Calculated properties

Ba2SrAg intermetallic (Pnma, orthorhombic), (1 0 0)-oriented surface, t_film = 4.2 Å by vdW-DF-cx (remark: doubtful: it includes the strain energy of another functional's geometry) → γ_surf 0.82 J/m2
(0 1 0)-oriented Cd5SSe2Te2 surface (Cm, monoclinic), t_film = 8.8 Å by r²SCAN+D4 (remark: doubtful: it includes the strain energy of another functional's geometry) → γ_surf 0.39 J/m2
(1 1 0)-oriented Ag2ClBr surface (I-42d, tetragonal), t_film = 8.5 Å by MS2 (remark: doubtful: it includes the strain energy of another functional's geometry) → γ_surf 0.04 J/m2
La2Fe3 intermetallic (P-3m1, trigonal), (10-10)-oriented surface, t_film = 10.5 Å by MS-PBEl (remark: doubtful: it includes the strain energy of another functional's geometry) → γ_surf 1.31 J/m2
MgHgS2 (magnesium mercury sulfide) (Cm, monoclinic), (0 1 0)-oriented surface, t_film = 9.4 Å by hybrid DFT (HSE06) (remark: doubtful: it includes the strain energy of another functional's geometry) → γ_surf 0.39 J/m2
Y3RhIn2Al3 intermetallic (P-62m, hexagonal), (10-10)-oriented surface, t_film = 18.5 Å by DFT-PBEsol → γ_surf 1.29 J/m2
CsRbAuP (cesium rubidium gold phosphide) (Ama2, orthorhombic), (0 1 0)-oriented surface, t_film = 19.0 Å by PET-MAD-S 1.6 (machine-learned potential) → γ_surf 0.43 J/m2
CsRbCaCl4 (I4mm), (100) surface, 5.3 Å film by GAM (remark: doubtful: it includes the strain energy of another functional's geometry) → γ_surf 0.16 J/m2
Hf2ZrTiN4 (hafnium zirconium titanium nitride) (R-3m, rhombohedral), (11-20)-oriented surface, t_film = 6.3 Å by PET-MAD-S 1.6 (machine-learned potential) → γ_surf 2.84 J/m2
RhNi3Si2 (rhodium nickel silicide) (Pmc21, orthorhombic), (0 1 0)-oriented surface, t_film = 20.7 Å by r²SCAN+rVV10 → γ_surf 2.60 J/m2
LiTaO2 (lithium tantalum oxide) (P63/mmc, hexagonal), (11-20)-oriented surface, t_film = 4.3 Å by SevenNet-0 (machine-learned potential) → γ_surf 1.53 J/m2
(0 0 1)-oriented BaH4O2Br2 surface (C2/c, monoclinic), t_film = 11.4 Å by r²SCAN-L (remark: doubtful: it includes the strain energy of another functional's geometry) → γ_surf 0.24 J/m2
Co5GaAl4 intermetallic (P4/mmm, tetragonal), (1 1 0)-oriented surface, t_film = 4.0 Å by hybrid DFT (HSE06) (remark: doubtful: it includes the strain energy of another functional's geometry) → γ_surf 1.39 J/m2
TaW2MoN4 (tantalum tungsten molybdenum nitride) (P-6m2, hexagonal), (11-20)-oriented surface, t_film = 7.1 Å by AM05 (remark: doubtful: it includes the strain energy of another functional's geometry) → γ_surf 2.96 J/m2
(11-20)-oriented CdZn4Se4Te surface (R3m, rhombohedral), t_film = 6.1 Å by HISS+SOC (remark: doubtful: it includes the strain energy of another functional's geometry) → γ_surf 0.33 J/m2
(0 1 0)-oriented AuAsTe surface (Pnma, orthorhombic), t_film = 9.0 Å by DFT (r2SCAN) (remark: doubtful: it includes the strain energy of another functional's geometry) → γ_surf 0.18 J/m2
(11-20)-oriented GaAl4P2As3 surface (R3m, rhombohedral), t_film = 4.0 Å by hybrid DFT (HSE06) → γ_surf 0.66 J/m2
PtNi2Sn4 (R-3m), (0001) surface, 8.9 Å film by hybrid DFT (HSE06) (remark: doubtful: it includes the strain energy of another functional's geometry) → γ_surf 0.99 J/m2
Ba2Mg6In intermetallic (C2/m, monoclinic), (1 0 0)-oriented surface, t_film = 15.9 Å by optB88-vdW (remark: doubtful: it includes the strain energy of another functional's geometry) → γ_surf 0.52 J/m2
Ti3ZnAl (Cmcm), (010) surface, 10.3 Å film by PET-OMat-S (machine-learned potential) → γ_surf 1.94 J/m2
(0 1 0)-oriented copper indium sulfide surface (Pna21, orthorhombic), t_film = 7.7 Å by hybrid DFT (HSE06) → γ_surf 0.43 J/m2
SrHgPb (P63mc), (11-20) surface, 7.5 Å film by hybrid DFT (HSE06) (remark: doubtful: it includes the strain energy of another functional's geometry) → γ_surf 0.58 J/m2
LaScSe2 (lanthanum scandium selenide) (R-3m, rhombohedral), (11-20)-oriented surface, t_film = 11.9 Å by HSE12s (remark: doubtful: it includes the strain energy of another functional's geometry) → γ_surf 0.83 J/m2
Pt4AgCu5 intermetallic (P4/mmm, tetragonal), (1 0 1)-oriented surface, t_film = 10.8 Å by DFT-PBEsol → γ_surf 1.97 J/m2